DFT results

## cubic Ba3P2 [Ia-3], (110) slab, top layer P, then 2 Ba, from the bulk band edges
HSE06 results
valence band maximum below the vacuum level: 3.30 eV

## bixbyite Y2O3 [Ia-3], diffusion of interstitial B, q = +3
HSE06 results
ΔE_m for 3D migration: 2.28 eV

## orthorhombic SrTeO4 [Pbcn], H in an interstitial position
r²SCAN with HSE06 band edges results
charge-state transition level (−/+) referenced to the VBM: 3.22 eV
charge-state transition level (−/+) under the CBM: 1.10 eV

## orthorhombic RbI3 [Pnma], Te atom occupying an I lattice site, 4c site (0.13, 0.25, 0.54)
r²SCAN+rVV10 with HSE06 band edges results
remark: further charges may be stable
FWHM at 300 K of the luminescence from electron capture by a centre of charge 0: 0.41 eV